First-principles data

| Crystal | Symmetry | Functional | Modulus of elasticity in shear [GPa] | Elastic modulus [GPa] |
|---|---|---|---|---|
| tetragonal Ag₂BeSnTe₄ (silver beryllium tin telluride) | I4̄, tetragonal | r²SCAN+rVV10 | 17 | 47 |
| triclinic Sm₂MnRhO₆ (samarium manganese rhodium oxide) | P1̄, triclinic | DFT (r2SCAN) | 66 | 179 |
| tetragonal Sc-W-Al compound ScW₂Al₄ | I4/mmm, tetragonal | DFT (PBEsol) | 96 | 239 |
| monoclinic HgSn₃SbP | P2₁/m, monoclinic | r²SCAN+rVV10 | 15 | 39 |
| rhombohedral LiBa₅Nb₄O₁₅ (lithium barium niobium oxide) | R3̄m, rhombohedral | DFT (r2SCAN) | 71 | 181 |
| Ba2Ga3Sn | Pmm2 | DFT (r2SCAN) | 34 | 79 |
| tetragonal Cu₂BeSnTe₄ (copper beryllium tin telluride) | I4̄2m, tetragonal | r²SCAN+rVV10 | 27 | 70 |
| DyFe2SiC | Cmcm | DFT (r2SCAN) | 84 | 211 |
| tetragonal Nb-Pd compound NbPd₇ | I4/mmm, tetragonal | DFT (r2SCAN) | 76 | 202 |
| cubic BiIn₄Te₃ (bismuth indium telluride) | Pm3̄m, cubic | r²SCAN+rVV10 | 24 | 62 |
| cubic Rb₂KAlF₆ (rubidium potassium aluminum fluoride) | Fm3̄m, cubic | DFT (r2SCAN) | 22 | 56 |
| orthorhombic MgBe₂Te₃ (magnesium beryllium telluride) | Imm2, orthorhombic | r²SCAN+rVV10 | 27 | 70 |